crystal	symmetry	system	theory	remark	result
amorphous In-Zn oxide (In:Zn = 5:1)	-	In atom (neighbours O at 2.18, 2.20, 2.22, 2.26 and 2.32 Å; H at 1.78 Å; nearest metal In at 3.08 Å; 1.78 Å from the defect) at interstitial H (charge -1; as H on metal; nearest metals In at 1.8 Å, In at 2.3 Å, In at 2.5 Å, In at 3.1 Å and In at 3.1 Å)	LAK on r2SCAN geometries	such values missed their lab check, which had only other elements; a learned potential made the glass; usually not the lowest form at this charge; includes a lasting rearrangement of the glass	¹¹⁵In C_Q -268 MHz; asymmetry ηQ of the quadrupole coupling tensor 0.70
Ge dangling bond back-bonded to three Ge atoms near the Al2O3/Ge(001) interface	-	0.7 Å into the Ge from interface 1, the upper (001) face of Ge against Al2O3, total charge 0, reaction: Ge-H + H′2 → Ge-H′ + HH′	r2SCAN	one path at one site in one model; an end point may not be fully relaxed; more than one step, with one saddle converged; the path dips below its start; HSE06 and r2SCAN have different tops; only H's modes are counted; not checked against measurements	forward-barrier shift from zero-point motion with hydrogen -0.051 eV; zero-point vibrational energy (ZPVE) correction to the forward barrier height, deuterium case -0.036 eV; ΔZPE‡_rev (H) -0.051 eV; zero-point contribution to the barrier of the back reaction with deuterium -0.036 eV; ΔZPE of reaction for H 0.000 eV; ZPE(final state) − ZPE(initial state), D isotope 0.000 eV
HfSiO4	I41/amd	F on O's site next to a vacancy of Si, charge -3, atom: Hf with 7 O at 1.97 to 2.41 Å and 1 F at 2.21 Å, 2.2 Å from the defect	r2SCAN	-	net Bader charge on Hf in the ground state 2.72 e; Bader charge difference Δq of Hf (defective minus pristine crystal) -0.02 e
ZrSi2	Cmcm	vacancy-mediated migration of Nb, Zr-site substitution with a V_Zr partner, c < a < b setting	r2SCAN	this method missed its lab check	extrinsic diffusion activation energy (fixed vacancy concentration) 5.08 eV
interstitial H in amorphous In-W oxide (In:W = 14:1)	-	156-atom sample no. 2, Fermi level at the conduction band minimum, against ½H2	HSE06 (relaxed in HSE06)	a learned potential made the glass; not checked against measurements	minimum formation energy among the sites for charge +1 -1.06 eV; ΔEf(q = -1) at the lowest-energy site, with q = -1 limited to the hydride 0.60 eV
4H-SiC	-	Mg_Si-P_Si, 4H polytype, charge 0, spin 1/2, on the quasi-cubic site of Si and the quasi-cubic site of Si, about C1 symmetry, nucleus: C with 4 Si at 1.88 to 1.90 Å, 2.88 Å from the atom with the most spin	DD-PBE0 on HSE06 geometries	-	isotropic HFCC for ¹³C 14.6 MHz; dipolar ¹³C hyperfine coupling constant T (A∥ = a_iso + 2T) 6.22 MHz; ∫(ρ↑ − ρ↓) dV over the atom's Voronoi cell 0.056 electrons
InAl3As4	P-43m	interstitial Mo, an ordered alloy	r2SCAN with HSE06 band edges	a lower state may be missing; a further charge may be stable; a charge may not be stable	maximum stable charge state, q_max 3 e
baddeleyite (ZrO2)	-	Cl_O-F_i, charge -1, spin 1/2, on the O site with 3 Zr at a mean 2.09 Å, about C1 symmetry, nucleus: Zr with 7 O at 2.04 to 2.35 Å and 1 Cl at 3.26 Å, 4.01 Å from the atom with the most spin	HSE06	-	∫(ρ↑ − ρ↓) dV over the atom's Voronoi cell 0.026 electrons; site-projected net spin of s character (PAW sphere) 0.002 electrons; Nd↑ − Nd↓ in the atom's PAW sphere 0.019 electrons